When a surface Si atom (bonded to 4 N; 0.6 Å below the adsorbate-free surface's top heavy atom) beside reacted WF6 (split into F4W (on N and Si) and 2 × F (on Si)) on pristine (0001) facet of β-phase Si₃N₄ (adsorbate coverage of 0.67 per nm²) is calculated with r²SCAN+rVV10 (remark: the surface is metastable, as it has a lower form; other products may be lower), the length of the shortest silicon–nitrogen bond is 1.69 angstrom and the maximum Si–N bond length is 1.91 angstrom.